Calculations on Ca2Zn3Si [R-3m] with LDA yield a density of states within about 0.2 eV of the Fermi energy of 0.452 states/eV per atom.
With MS-B86bl, we obtain for BaLa2InN [P4/mmm] a V/N of 29 Å^3/atom.
With SevenNet-0 (machine-learned potential), we obtain for ilmenite-type ZnTiO3 [R-3] a V/N of 11 Å^3/atom.
With PBE0, we obtain for LiFeF4 [Cmmm] a magnetization M of 0.0 μB/atom.